- diamond cubic Si (space group Fd-3m), Be on Si's site, charge -1, spin 1/2, about Cs symmetry, nucleus: Si with 1 Be at 2.33 Å and 3 Si at 2.35 to 2.36 Å, with the most spin: r2SCAN on HSE06 geometries (remark: probably depends on the cell's size; the isotropic part lacks core polarization) isotropic hyperfine interaction with the ²⁹Si nucleus -84.1 MHz, ²⁹Si dipolar hyperfine coupling T (A∥ = a_iso + 2T) -21.0 MHz
- 3C-silicon carbide, Mg_Si, 3C polytype, charge -1, spin 1/2, about C3v symmetry, nucleus: Si with 4 C at 1.86 to 1.89 Å, 1.86 Å from the atom with the most spin, mean of 3 alike: PBEsol on HSE06 geometries (remark: the isotropic part lacks core polarization) isotropic hyperfine interaction with the ²⁹Si nucleus 16.8 MHz, ²⁹Si dipolar hyperfine coupling T (A∥ = a_iso + 2T) 0.27 MHz